Simulation summary

Compound & Space group & System & Method & Remark & Result \\
\hline
Ta$_2$RhRu intermetallic & P4/mmm & - & DFT (PBEsol) & - & second-order elastic constant C$_{33}$ 393.1 GPa; second-order elastic constant C$_{44}$ 74.58 GPa; isotropically averaged Drude plasma energy 6.274 eV; in-plane Drude plasma frequency 6.650 eV; ħω_p,c 5.447 eV; orientation-averaged ρλ product 6.570 10⁻¹⁶ Ω m² \\
Mg2CdSc6Hg3 & Cmmm & - & r2SCAN meta-GGA & - & formation energy -0.3 eV atom⁻¹ \\
silver indium aluminum fluoride AgIn$_2$AlF$_6$ & Fm$\bar{3}$m & - & MS2 & doubtful: it includes the strain energy of another functional's geometry & formation energy -2.1 eV atom⁻¹ \\
scandium nickel germanide Sc$_2$Ni$_2$Ge & Immm & +3% biaxial strain in the (010) plane & PET-OMAD-S (machine-learned potential) & - & average volume per atom 16 Å^3/atom \\
indium gallium antimonide In$_2$GaSb$_3$ & Imm2 & - & HSE06 hybrid DFT & - & theoretical band gap 0.3 eV \\
rubidium sodium zinc fluoride RbNaZnF$_6$ & P312 & - & DFT (PBEsol) & doubtful: two programs disagree under PBEsol & mean density of states in a window of roughly ±0.2 eV centred on E$_F$ 1.575 states/eV per atom \\
RuAgZn2 & Fm-3m & - & DFT (PBEsol) & - & min. optical phonon freq. at Γ (imag. as negative) 161.3 cm^-1; electron-phonon coupling strength λ 0.096; electron MFP at 300 K 30.51 nm \\
Li$_5$Ni intermetallic & P$\bar{6}$2m & on the lattice of Li5Pd & HISS+SOC & - & theoretical band gap 0.0 eV \\
NiAg$_5$ intermetallic & Cmmm & - & r2SCAN meta-GGA & - & ρ$_{calc}$ 10.28 g/cm^3; average nearest-neighbour interatomic distance 2.776 Å; a-axis length 4.054 Å; lattice constant b 11.94 Å; c-axis lattice parameter 3.992 Å; average nearest-neighbor distance at the 12-coordinate Ni site 2.807 Å \\
cesium barium chloride CsBaCl$_3$ & P4/mbm & - & DFT (PBEsol) & - & formation energy -2.4 eV atom⁻¹ \\
Mg$_4$IrMn intermetallic & I422 & - & LDA+SOC & - & magnetic moment 0.7 μ_B/atom \\
ScPt$_2$Ag intermetallic & I4/mmm & - & DFT (PBEsol) & - & formation energy -0.8 eV atom⁻¹ \\
AlIn$_3$N$_3$P & P3m1 & - & DFT (PBEsol) & without LO-TO splitting & maximum zone-center phonon frequency (no LO-TO splitting) 699 cm^-1 \\
YNi$_3$Al$_4$ intermetallic & Im$\bar{3}$m & - & PET-OMAD-S (machine-learned potential) & doubtful: the cell and its end members may not have kept one structure & energy of mixing ΔE$_{mix}$ (reference states: YAl and NiAl, both in space group Pm$\bar{3}$m) 527.8 meV/atom \\
GaSi$_2$HS & P3m1 & - & r2SCAN+rVV10 & - & electron band mass 0.25 m0 \\
ZnMg$_4$S$_2$Se$_3$ & Imm2 & - & r2SCAN meta-GGA & - & a-axis length 4.085 Å; lattice constant b 20.43 Å; c-axis lattice parameter 5.770 Å; ρ$_{calc}$ 3.197 g/cm^3; average nearest-neighbour interatomic distance 2.450 Å; distance from selenium to the closest atom in its first coordination shell 2.478 Å \\